Computed values

Formula; Symmetry; Case; Functional; Remark; Formation enthalpy [eV]
TiZr3S8; -; neutral Vac(S) (next to 3 Zr) in a sheet, relative to the pure elements, supercell of 36 atoms; MACE-MPA-0 (machine-learned potential); -; 2.10
YAg4Al8; C2/m; neutral Ag-on-Al antisite (12-fold site), 26-atom cell, from the pure elements; DFT-PBEsol; -; -0.47
TiNbWRu; Pmmm; neutral Nb-on-Ru antisite, 32-atom cell, from the pure elements; DFT (LDA); doubtful: it includes the strain energy of another functional's geometry; 0.97
AlInSc6N8; No. 111; neutral Vac(Sc) (site 3 of 3), relative to the pure elements, supercell of 32 atoms; DFT-PBEsol; -; 10.67
PdRh6Ru; No. 123; neutral Rh(Pd), relative to the pure elements, supercell of 32 atoms; LAK; doubtful: it includes the strain energy of another functional's geometry; -0.34
Cr2Ti4C3N3; No. 156; neutral Ti(Cr) (next to 3 C and 3 N), relative to the pure elements, supercell of 48 atoms; MACE-MPA-0 (machine-learned potential); -; -2.14
SnGe; No. 2; neutral Vac(Ge) (site 2 of 3), 24-site supercell, μ_Ge at the Ge-rich limit; PET-OMat-S (machine-learned potential); -; 1.40
Ti4SiC2Sb; No. 187; neutral Vac(C), relative to the pure elements, supercell of 32 atoms; r2SCAN+SOC; -; 3.08
Rh6ZrSc; No. 123; neutral Vac(Sc), relative to the pure elements, supercell of 32 atoms; PET-OMat-S (machine-learned potential); -; 4.47
Cd3MgSeTe3; No. 160; neutral Cd(i), relative to the pure elements, supercell of 32 atoms; vdW-DF3-opt2; doubtful: it includes the strain energy of another functional's geometry; 1.85
BiIn4Te3; No. 139; neutral Vac(In) (next to 1 Bi and 5 Te), relative to the pure elements, supercell of 32 atoms; DFT-r2SCAN; -; 0.62
CdTi2C; No. 194; neutral Vac(Ti), relative to the pure elements, supercell of 32 atoms; DFT-r2SCAN; -; 4.48